Calculated properties

compound  space group  system  theory  remark  ΔEf relative to the most stable H site (Ru-rich limit set by E_f = 0 for a native defect) [eV]  ΔEf relative to the most stable H site (Al-rich limit set by E_f = 0 for a native defect) [eV]  formation energy above that of the most favorable H site, for chemical potentials at the middle of their allowed range [eV]
RuAl  No. 221  H at a vacancy of Ru near Ru on Al's site  RPBE  not checked against measurements; it's magnetic in only some functionals  1.32  2.36  1.84